According to WC, Ba2Ca2Sb2Se (space group I4/mmm) has a computed Eg (direct) of 0.866 eV.